the transition state of the gas-phase ligand exchange WOCl4 + Ga(CH3)3 → WO(CH3)Cl3 + Ga(CH3)2Cl, singlet path, step 2 of 2 by ωB97X-D3(BJ) → Ga-Cl distance (bond that the reaction forms) 2.24 Å, Ga-Cl Mayer bond order (bond that the reaction forms) 0.73